Computed values

Ag2TaNbTe5 in P-1, no. 2 was studied in r2SCAN+rVV10, where its volumetric mass density equals 8.08 g/cm^3, its formation energy ΔEcp relative to the most competing phases equals 41 meV per atom, its cohesive energy equals 4.09 eV per atom and its total density of states (TDOS) at EF equals 0.27 per eV per atom.

Within r²SCAN, PtAu2MoO6 in Pbcm, no. 57 is found to have a volumetric mass density of 8.79 g/cm^3, a formation energy ΔEcp relative to the most competing phases of 79 meV per atom and a cohesive energy of 4.48 eV per atom.

ZrNiAg2 in Cmcm, no. 63 was studied in r²SCAN, where its volumetric mass density equals 8.92 g/cm^3, its formation energy ΔEcp relative to the most competing phases equals 82 meV per atom, its cohesive energy equals 4.17 eV per atom and its total density of states (TDOS) at EF equals 0.45 per eV per atom.

Ge3SiTe5 in P-3, no. 147 was studied in r2SCAN+rVV10, where its volumetric mass density equals 5.69 g/cm^3, its formation energy ΔEcp relative to the most competing phases equals -2 meV per atom, its cohesive energy equals 3.36 eV per atom and its total density of states (TDOS) at EF equals 0.16 per eV per atom.

CaNdCo3 in Cmc21 was studied in r²SCAN, where its volumetric mass density equals 6.34 g/cm^3 and its total density of states (TDOS) at EF equals 0.493 per eV per atom.

Within r²SCAN, Pd2C in R-3m, no. 166 is found to have a volumetric mass density of 10.45 g/cm^3, a formation energy ΔEcp relative to the most competing phases of 241 meV per atom, a cohesive energy of 5.03 eV per atom and a total density of states (TDOS) at EF of 0.85 per eV per atom.

Within r²SCAN, SrLa3SbSe4 in P4/nmm, no. 129 is found to have a volumetric mass density of 5.90 g/cm^3, a formation energy ΔEcp relative to the most competing phases of 80 meV per atom, a cohesive energy of 5.01 eV per atom and a total density of states (TDOS) at EF of 0.36 per eV per atom.

GaO in Pnnm, no. 58 was studied in r2SCAN+rVV10, where its volumetric mass density equals 4.77 g/cm^3 and its cohesive energy equals 4.69 eV per atom.

Within r2SCAN+U, monoclinic BiCrO3 is found to have a volumetric mass density of 8.61 g/cm^3 and a formation energy ΔEcp relative to the most competing phases of 20 meV per atom. In experiments on it, the density is 8.715 g/cm³ (perovskite, from unit-cell volume).

ZnIn2GeN4 in Pc was studied in r²SCAN, where its volumetric mass density equals 6.60 g/cm^3, its formation energy ΔEcp relative to the most competing phases equals 16 meV per atom and its cohesive energy equals 3.86 eV per atom.

Within r2SCAN+U, CoSc2ZrO6 in Ibca is found to have a volumetric mass density of 4.67 g/cm^3 and a formation energy ΔEcp relative to the most competing phases of 39 meV per atom.

Within vdW-DF-cx, GeTcS3 in P21/c is found to have a volumetric mass density of 4.79 g/cm^3 and a formation energy ΔEcp relative to the most competing phases of 66 meV per atom.

TiCu4As2P2 in P3m1, no. 156 was studied in r2SCAN+rVV10, where its volumetric mass density equals 6.21 g/cm^3, its formation energy ΔEcp relative to the most competing phases equals 32 meV per atom and its total density of states (TDOS) at EF equals 0.38 per eV per atom.

Sr2MoO5 in P2_1/c, no. 14 was studied in r²SCAN, where its volumetric mass density equals 4.28 g/cm^3, its formation energy ΔEcp relative to the most competing phases equals 70 meV per atom and its cohesive energy equals 5.69 eV per atom.

Within r²SCAN, BaSiN2 in Cmce, no. 64 is found to have a volumetric mass density of 5.27 g/cm^3, a formation energy ΔEcp relative to the most competing phases of -133 meV per atom and a cohesive energy of 5.44 eV per atom.

Within r2SCAN+rVV10, ZnBe2Te3 in I-4m2 is found to have a volumetric mass density of 5.32 g/cm^3, a formation energy ΔEcp relative to the most competing phases of 17 meV per atom and a cohesive energy of 3.30 eV per atom.

Y5C in P6_3/mmc, no. 194 was studied in r²SCAN, where its volumetric mass density equals 4.45 g/cm^3, its formation energy ΔEcp relative to the most competing phases equals 10 meV per atom, its cohesive energy equals 4.90 eV per atom and its total density of states (TDOS) at EF equals 0.50 per eV per atom.

Within r²SCAN, HfTi2O6 in C2/m, no. 12 is found to have a volumetric mass density of 5.95 g/cm^3, a formation energy ΔEcp relative to the most competing phases of 62 meV per atom and a cohesive energy of 7.06 eV per atom.

Ni2Sc2O5 in P-1, no. 2 was studied in r2SCAN+U, where its volumetric mass density equals 5.25 g/cm^3 and its formation energy ΔEcp relative to the most competing phases equals 61 meV per atom.

FeS in R-3m was studied in r2SCAN+rVV10, where its volumetric mass density equals 4.89 g/cm^3, its cohesive energy equals 4.39 eV per atom and its total density of states (TDOS) at EF equals 0.724 per eV per atom. In experiments on FeS (hexagonal), the density is 4740 kg/m³ (298 K). In experiments on FeS (phase not stated), the cohesive energy is 792 kJ/mol (heats of formation).

Within r²SCAN, Ca3Sc in P312, no. 149 is found to have a volumetric mass density of 1.79 g/cm^3, a formation energy ΔEcp relative to the most competing phases of 21 meV per atom, a cohesive energy of 2.55 eV per atom and a total density of states (TDOS) at EF of 0.46 per eV per atom.

BaSnRuO5 in Pbam, no. 55 was studied in r²SCAN, where its volumetric mass density equals 6.34 g/cm^3, its formation energy ΔEcp relative to the most competing phases equals 83 meV per atom and its cohesive energy equals 5.13 eV per atom.

Within r2SCAN+rVV10, Cu3PdSbSe5 in P2_1, no. 4 is found to have a volumetric mass density of 6.34 g/cm^3, a formation energy ΔEcp relative to the most competing phases of 10 meV per atom, a cohesive energy of 3.57 eV per atom and a total density of states (TDOS) at EF of 0.40 per eV per atom.

Cu2GaGe in R-3m was studied in r²SCAN, where its volumetric mass density equals 7.46 g/cm^3, its formation energy ΔEcp relative to the most competing phases equals 117 meV per atom, its cohesive energy equals 3.60 eV per atom and its total density of states (TDOS) at EF equals 0.30 per eV per atom.